{"compound": "NiTa2O6", "space_group": "P42/mnm", "method": "r2SCAN meta-GGA", "computed smallest direct gap [eV]": 2.78}
{"compound": "ordered ZnHf0.125Ti0.875F6", "space_group": "R-3", "method": "r2SCAN0", "volume per atom [Å³ per atom]": 13.3}
{"compound": "YZrCo7", "space_group": "R-3m", "system": "(11-20) face", "method": "r2SCAN meta-GGA", "surface energy per unit area [J/m2]": 2.13}
{"compound": "Co2AlSi2", "space_group": "P-3m1", "system": "fluorine interstitial", "method": "r2SCAN meta-GGA", "binding energy of a single interstitial F atom [eV]": 0.52, "change in cell volume induced by one extra fluorine atom [Å³]": 9.0, "F-induced change in net cell magnetic moment (one atom added) [μ_B]": 0.53}
{"compound": "Pr4Al3Si", "space_group": "Pmm2", "method": "r2SCAN meta-GGA", "bulk elastic modulus [GPa]": 58}
{"compound": "PrInO3", "space_group": "P63cm", "method": "r2SCAN meta-GGA", "remark": "4f moments left out", "total magnetic moment per atom [μB per atom]": 0.00}
{"compound": "wurtzite-kesterite Cu2ZnSiS4", "experiment": "Cu2ZnSiS4 (wurtz-stannite, Pmn21): smallest direct gap 3.32 eV (300 K); Cu2ZnSiS4 (α, orthorhombic): density 3.964 g/cm³ (X-ray density)", "method": "HSE06 hybrid DFT", "computed smallest direct gap [eV]": 3.05, "crystallographic density D_x [g/cm3]": 3.94, "energy above the lowest-energy combination of other phases [meV per atom]": -27}
{"compound": "Hf8C2N3", "space_group": "C2/m", "system": "(22-1) face", "method": "r2SCAN meta-GGA", "surface energy per unit area [J/m2]": 2.27}
{"compound": "EuB2O4", "space_group": "Pbcn", "method": "r2SCAN meta-GGA", "bulk elastic modulus [GPa]": 77}
{"compound": "LiVMoO6", "space_group": "P2_1/m", "system": "(001) face, slab: large", "method": "the study of adsorption in HSE06+D4 (starting from r2SCAN's structures)", "OH adsorption energy (HSE06+D4) [eV]": 2.72}
{"compound": "ordered InSb0.125P0.875", "space_group": "F-43m", "method": "HSE06 hybrid DFT", "computed band gap with SOC [eV]": 0.72}
{"compound": "Ca7SnTa12O38", "space_group": "P1", "system": "no spin", "method": "r2SCANh", "computed band gap [eV]": 3.07}
{"compound": "HfW2O8", "space_group": "P213", "method": "HSE06 hybrid DFT", "computed smallest direct gap [eV]": 5.54}
{"compound": "SrNb4O6", "space_group": "P4/mmm", "method": "r2SCAN meta-GGA", "crystallographic density D_x [g/cm3]": 6.52, "energy above the lowest-energy combination of other phases [meV per atom]": 12, "cohesive energy per atom [eV atom⁻¹]": 6.69, "DOS(E_F) [per eV per atom]": 0.21}
{"compound": "Ba2CdTe3", "space_group": "Pnma", "method": "HSE06 with spin-orbit coupling where it matters, at 300 K", "hole density-of-states effective mass (HSE06) [m₀]": 0.61}
{"compound": "MgHgSe2", "space_group": "Pmn21", "method": "r2SCAN+rVV10", "minimum site-exchange energy of two unlike atoms [eV]": 0.00}
{"compound": "SrZr3N4", "space_group": "I4/mmm", "method": "r2SCAN meta-GGA", "crystallographic density D_x [g/cm3]": 6.57, "energy above the lowest-energy combination of other phases [meV per atom]": 212, "cohesive energy per atom [eV atom⁻¹]": 6.31, "DOS(E_F) [per eV per atom]": 0.26}
{"compound": "Fe3AlSi2", "space_group": "P4/mmm", "system": "oxygen interstitial", "method": "r2SCAN meta-GGA", "binding energy of a single interstitial O atom [eV]": 0.78, "change in cell volume induced by one extra oxygen atom [Å³]": 7.7, "O-induced change in net cell magnetic moment (one atom added) [μ_B]": 0.00}
{"compound": "MgCoAl4", "space_group": "Cmcm", "method": "r2SCAN meta-GGA", "total magnetic moment per atom [μB per atom]": 0.00}
{"compound": "Tm2InTe", "space_group": "Cmcm", "method": "r2SCAN+rVV10", "ΔE_f [eV atom⁻¹]": -1.06}
{"compound": "HfTa3C2", "space_group": "P-3m1", "method": "r2SCAN meta-GGA", "⟨γ⟩_Wulff [J/m2]": 2.43, "flatness of the minimum-surface-energy crystal shape": 1, "elongation of the equilibrium crystal habit": 1.07, "sphericity of the Wulff shape": 0.88, "energy of formation of a 5 nm nanocrystal [eV atom⁻¹]": -0.350}
{"compound": "Ti6PtSb", "space_group": "Pm-3", "system": "(312) face", "method": "DFT (PBEsol)", "vacuum work function [eV]": 3.63}
{"compound": "calcite-type GaBO3", "space_group": "R-3c", "system": "(10-14) surface, slab: large", "method": "the study of adsorption in HSE06+D4 (starting from r2SCAN's structures)", "NH3 adsorption energy (HSE06+D4) [eV]": -1.59, "adsorption energy of H2O relative to that of NH3 at the HSE06-D4 level [eV]": 0.35}
{"compound": "Cu2CdSiTe2S2", "space_group": "Fmm2", "method": "r2SCAN meta-GGA", "total magnetic moment per atom [μB per atom]": 0.00}